Calculated properties

With HSE06 ΔSCF on r2SCAN+rVV10 geometries, we obtain for a C atom (in C13H17HfO4; bonded to H, O and 2 C) of the adsorbed product of the step O-Hf(MeCp)2(OMe)* + O3 → O-Hf(MeCp)(OMe)(MeCpO3)* (earlier: Hf(MeCp)2Me(OMe) binds at O-H and loses Me as CH4) on (101) surface of α-cristobalite SiO<sub>2</sub> with a single-silanol density of 4.9 nm⁻² (areal coverage of 0.61 per square nanometer) (remark: not checked against measurements; the product may have lower forms) a core-level C 1s binding-energy shift (relative to C bonded to H, 2 C and Hf in gaseous Hf(MeCp)2Me(OMe), a mean over 4 such atoms) of 2.08 eV.